First-principles data

* single Mo adatom on Co(0001) with Pb in a quarter of its top layer: RPBE (remark: the added element's arrangement is assumed) distance to the nearest Co atom (at the easiest hop's saddle) 2.11 Å, height above the clean surface's outermost atom (at the easiest hop's saddle) 0.53 Å, Bader charge (at the easiest hop's saddle) 0.28 e, magnitude of its Hirshfeld spin moment (at the easiest hop's saddle) 1.09 μB